First-principles data

[harmonic transition-state theory on r²SCAN+rVV10//rev-vdW-DF2] C2H2(a) → CHC(a) + H(a) on Al3Sc(111)-Al/Sc (remark: the same calculation in rev-vdW-DF2 missed its lab check on barriers): log10(kf/s⁻¹) at 200 °C = -1.2, log10(kf/s⁻¹) at 300 °C = 1.4, log10(kf/s⁻¹) at 400 °C = 3.2, log10 of the site-normalized backward rate constant in s⁻¹ at unit coverages, 300 °C = 2.5, log10 of the fraction of gas-phase collisions with the surface that lead to reaction at 300 °C = 0.0
[r2SCAN] cobalt disilicide (CoSi2) [Fm-3m], freestanding 0.42-nm-diameter nanowire oriented along the [100] direction, Co2Si4 per period, 6 atoms in total (remark: this method missed its lab check on elements' work functions; magnetic here, unlike the bulk, perhaps spuriously): work function Φ = 4.45 eV
[r2SCAN] amorphous Ga2O3, O atom (bonded to 4 Ga; 2.70 Å from the defect) at interstitial H (charge -1; as a hydroxyl; nearest metals Ga at 2.3 Å, Ga at 2.5 Å, Ga at 2.6 Å, Ga at 2.9 Å and Ga at 3.2 Å) (remark: not checked against measurements; a learned potential made the glass; metals trap two of the electrons, and in HSE06 such forms are almost never as stable as charge +1; includes a lasting rearrangement of the glass; without the cell's charged background, about 0.2 eV higher per unit of positive charge; with the core hole its sign may differ): initial-state chemical shift of the O 1s binding energy from its mean in the defect-free film = -0.65 eV, initial-state oxygen 1s core-electron binding energy minus that of the same atom without the defect = -0.68 eV
[optB88-vdW] diamond cubic Si [Fd-3m]: (V − V_rev-vdW-DF2)/V_rev-vdW-DF2 for the relaxed structures = 0.5 %
[PBEsol] molybdenum (Mo), germanium–vacancy pair moving on the molybdenum sublattice, path: the lowest for long-range travel (remark: this method missed its lab check): activation energy for migration under hydrostatic strain, volume change -1.5% = 1.446 eV, activation energy for migration under hydrostatic strain, volume change +1.5% = 1.460 eV, migration energy at -2% biaxial strain in the (110) plane for the most favorable orientation = 1.335 eV, migration energy at +2% biaxial strain in the (110) plane for the most favorable orientation = 1.337 eV, lowest migration barrier over all orientations with uniaxial stress along [100] giving -1% strain = 1.433 eV, lowest migration barrier over all orientations with uniaxial stress along [100] giving +1% strain = 1.430 eV
[r²SCAN+rVV10 with HSE06 band edges] 2H-tungsten(IV) selenide, hydrogen in an interstitial position (H(i)), best-case growth conditions for incorporation, μ_H = -0.71 eV with the elemental standard state as zero (remark: not checked against measurements): E_form at the VBM (q = +1) = 0.91 eV, E_form at the VBM (q = 0) = 2.08 eV, E_form at the VBM (q = -1) = 3.56 eV, ΔHf (EF = E_VBM + Eg/2) = 1.66 eV
[ωB97X-D3(BJ)] gaseous RuI2(CO)3, name: tricarbonyldiiodoruthenium: max. bond angle C-Ru-I = 99 °, bond angle ∠(I–Ru–I) = 163 °
[r2SCAN] amorphous In-Ga-Zn oxide (In:Ga:Zn = 1:1:2), O atom (bonded to 1 In and 3 Zn; 2.55 Å from the defect) at an O vacancy holding two H (charge 0; as two H on metals; the missing O was bonded to 2 In and 2 Zn; nearest metals Zn at 2.1 Å, Zn at 2.2 Å, In at 2.2 Å, In at 2.5 Å and Zn at 3.5 Å) (remark: such values missed their lab check; a learned potential made the glass): C_Q (e²qQ/h) of ¹⁷O = -0.87 MHz, electric-field-gradient (EFG) asymmetry η = 0.65
[ωB97M-V/SMD//B3LYP-D4 with no outer waters] aqueous conversion of [Cu(C6H4O2)(H2O)2] (distorted tetrahedral, doublet, ligand bound by 2 phenolic O) to [Cu(C6H5O2)(OH)(H2O)] (square planar, doublet, ligand bound by 1 phenolic O and 1 phenolic OH, protonated at coordinated phenolic O), balanced by liquid water; ligand, in any protonation state: catecholate (remark: not checked against measurements; a ligand is largely a radical, so the oxidation state is only formal): standard ΔG at 25 °C = 8.3 kJ mol⁻¹
[r²SCAN on r²SCAN+rVV10 geometries] amorphous SiOCN with 11 at.% H (Si40O40N18C10H14 model), one HF molecule (remark: not checked against measurements; the glass is a bond-switching model; for the intact gas, which may also react with the glass): dissolution energy at the most favourable site (referenced to the free gas, negative for binding, 5-cell median) = -0.62 eV
[DD-r²SCAN] indium gallium zinc oxide (InGaZnO4) [P2/m], fluorine in an interstitial position complexed with fluorine in an interstitial position (F(i)–F(i)), ordered cation sublattice, most stable configuration taken separately for each charge state (remark: not checked against measurements): relaxation volume ΔV_rel of the -2 charge state, Fermi energy at the valence band edge = 12.8 Å^3, relaxation volume in charge state -2 with the Fermi level at the conduction band minimum = 5.4 Å^3, strain derivative of the defect formation energy, dE_f/dε, for biaxial tension in the (001) plane, q = -2, EF at the VBM = -469 meV/%, strain derivative of the defect formation energy under uniaxial tension along [100], charge state -2, Fermi level at the VBM = -95 meV/%
[RPBE + defect scattering theory] Al3 Hf1 [I4/mmm], hafnium-on-aluminum antisite defect (HfAl), Al site, Wyckoff position 4d, Al3Ti-type (D0_22) (remark: not checked against measurements): average residual resistivity per at.% over crystal directions, dilute limit = 31.3 μΩ cm per at.%